Formula	Space group	System	Method	Lowest polar frequency in PBEsol [cm⁻¹, negative if imaginary]	Depth of the deepest polar well in PBEsol [meV per formula unit]	Polarisation at the well's bottom in PBEsol [μC/cm²]	Polar mode's effective charge in PBEsol [e]
tetragonal barium titanium oxide	P4mm, no. 99	lattice: 3.994	PBEsol	-222	42.7	48.9	10.14